r2SCAN+rVV10 with HSE06 band edges gives Rh(111) on SrO-ended SrTiO3(001) (cubic perovskite structure) an electron barrier height of 1.38 eV.

r2SCAN with HSE06 band edges gives Ru$_2$Si in contact with Si(111), with Ca segregated at the interface (remark: this method failed its lab check) an electron barrier height of 0.38 eV and a hole barrier height of 0.74 eV.